{"formula": "Ni4CoTi3Si4", "sg": "Pm", "xc": "DFT (r2SCAN)", "density of states within about 0.4 eV of the Fermi energy [states/eV per atom]": 0.683}
{"formula": "InSbSeTe2", "sg": "R3m", "case": "sheet, 1 layer", "xc": "HSE03", "remark": "doubtful", "E_vac − E_VBM [eV]": 5.03}
{"formula": "BiSbSeTe2", "sg": "R3m", "case": "2D sheet, 1 ML", "xc": "HSEsol", "remark": "doubtful", "E_vac − E_VBM [eV]": 6.06}
{"formula": "ZrTiSi4", "sg": "F222", "case": "Hf substituting for Zr, 1 in 6", "xc": "DFT (PBE)", "unit-cell edge length a [Å]": 4.963, "cell length b [Å]": 8.500, "lattice constant c [Å]": 8.791, "mean dopant-site bond length (CN = 10) [Å]": 2.762, "relative change in mean atomic volume [%]": -0.256}
{"formula": "low cristobalite (SiO2)", "case": "(001) slab, 7.0 Å thick layer", "xc": "HSE06@PBE", "electron affinity (EA) [eV]": 3.97, "experimental value": "SiO2 (amorphous): electron affinity = 0.9 eV (300 K, approximate)"}
{"formula": "Ta3CN2", "sg": "Amm2", "case": "(010) slab, 13.8 Å thick layer", "xc": "DFT (PBE)", "surface energy per unit area [J/m²]": 3.03}
{"formula": "TiHfCN", "sg": "R3m", "case": "Zr substituting for Hf (next to 6 N), 12.5% Zr", "xc": "DFT (PBE)", "density of states within about 0.4 eV of the Fermi energy [states/eV per atom]": 0.276}
{"formula": "Ti2CSn MAX phase", "sg": "P63/mmc", "case": "(11-20) slab, 6.3 Å thick layer", "xc": "DFT (PBE)", "WF [eV]": 3.60}
{"formula": "CaHfO2F2", "sg": "R3m", "xc": "HSE06@PBE", "theoretical band gap [eV]": 6.53}
{"formula": "Al2PSb", "sg": "R3m", "xc": "DFT (PBE)", "theoretical direct band gap [eV]": 0.516}
{"formula": "B3Al2As5", "sg": "C2", "case": "(100) slab, 12.4 Å thick layer", "xc": "DFT (PBE)", "surface energy per unit area [J/m²]": 1.29}
{"formula": "Fe2S3O12", "sg": "R-3", "case": "Co substituting for Fe (site 2 of 2), 1 in 4", "xc": "DFT (PBEsol)", "unit-cell edge length a [Å]": 8.236, "lattice constant c [Å]": 22.37, "mean dopant-site bond length (CN = 6) [Å]": 1.980, "relative change in mean atomic volume [%]": -1.129}
{"formula": "wurtzite AlP", "sg": "P63mc", "case": "(10-10) slab, 10.0 Å thick layer", "xc": "PET-OMat-S (machine-learned potential)", "surface energy per unit area [J/m²]": 0.79}
{"formula": "rock salt ZrN", "case": "(001) slab, 13.8 Å thick layer", "xc": "DFT (PBE)", "density of states within about 0.2 eV of the Fermi energy [states/eV per atom]": 0.303}
{"formula": "NiCoMn2P2", "sg": "P21/m", "case": "(010) slab, 6.8 Å thick layer", "xc": "DFT (PBEsol)", "surface energy per unit area [J/m²]": 2.34}
{"formula": "Ga3AlN3As", "sg": "P3m1", "case": "neutral Ga vacancy (next to 3 N), 32-atom cell, from the pure elements", "xc": "revPBE", "remark": "doubtful: it includes the strain energy of another functional's geometry", "formation energy [eV]": -1.09}
{"formula": "wurtzite BP", "sg": "P63mc", "case": "(11-20) slab, 6.3 Å thick layer", "xc": "HSEsol", "electron affinity (EA) [eV]": 4.05}
{"formula": "MoW2Ta2", "sg": "Cm", "case": "(010) slab, 6.7 Å thick layer", "xc": "LDA+SOC", "WF [eV]": 4.97}
{"formula": "GeSn2N4", "sg": "P21/m", "xc": "SCAN", "remark": "doubtful", "directional harmonic mean hole mass ⟨1/m_h*⟩⁻¹ [mₑ]": 4.509}
{"formula": "Al2Zn3Pt3", "sg": "Pm", "case": "v_{Zn}^{×} (next to 3 Al, 6 Pt and 4 Zn), 32 atoms/cell", "xc": "AM05", "density of states within about 0.4 eV of the Fermi energy [states/eV per atom]": 0.308}
{"formula": "PtPdSe2S2", "case": "sheet", "xc": "MS2", "remark": "doubtful", "electron affinity (EA) [eV]": 4.17}
{"formula": "GeSi3C3Sn", "sg": "P3m1", "case": "(11-20) slab, 6.7 Å thick layer", "xc": "DFT (PBEsol)", "WF [eV]": 4.55}
{"formula": "CuPt-ordered GaP0.5As0.5", "case": "(11-20) slab, 7.8 Å thick layer", "xc": "DFT (LDA)", "E_vac − E_VBM [eV]": 5.28}
{"formula": "Cr3Fe4", "sg": "C2/m", "case": "(100) surface, 8.3 Å film", "xc": "DFT (PBEsol)", "remark": "doubtful", "theoretical band gap [eV]": 0.00}
{"formula": "Au2La", "sg": "P6/mmm", "xc": "DFT (r2SCAN)", "atomic volume [A^3/atom]": 24.2}
{"formula": "MnP-type MoAs", "sg": "Pnma", "case": "(001) surface, 9.6 Å film", "xc": "PW91", "theoretical band gap [eV]": 0.00}
{"formula": "rutile SnO2", "sg": "P42/mnm", "case": "(001) surface, 8.0 Å film", "xc": "WC", "electron affinity (EA) [eV]": 6.10, "experimental value": "SnO2 (P42/mnm): electron affinity = 4.9 eV"}
{"formula": "Cu6Br2FI3", "sg": "P31m", "xc": "DFT (PBE)", "remark": "doubtful: it includes the strain energy of another functional's geometry", "formation enthalpy [eV/atom]": -0.29}
{"formula": "Zn3GeO4", "sg": "R3m", "case": "(11-20) slab, 8.5 Å thick layer", "xc": "DFT (PBE)", "surface energy per unit area [J/m²]": 0.32}
{"formula": "ordered PbSe0.5Te0.5", "sg": "R-3m", "case": "(11-20) slab, 6.8 Å thick layer", "xc": "DFT (PBE)", "WF [eV]": 4.42}
{"formula": "CaCu5-type Cu5La", "case": "Au_{Cu} (8-fold site), 10% Au doping", "xc": "DFT (PBE)", "density of states within about 0.4 eV of the Fermi energy [states/eV per atom]": 0.590}
{"formula": "fluorite-type Al2Pt", "sg": "Fm-3m", "case": "Si_{Al}, 1 of 16 replaced", "xc": "DFT (PBE)", "density of states within about 0.4 eV of the Fermi energy [states/eV per atom]": 0.378}